First-principles data

With ωB97M-V//ωB97X-D3(BJ), we obtain for gaseous MnCp(C2H4)(CO)2 (name: dicarbonyl(cyclopentadienyl)(ethylene)manganese) a Mn(3d) character of the hole left by vertical ionisation of 82 %, a C(2p) character of the hole left by vertical ionisation of 8 %, an O(2p) character of the hole left by vertical ionisation of 6 % and a root-mean-square radius of the orbital emptied on vertical ionisation of 1.3 Å.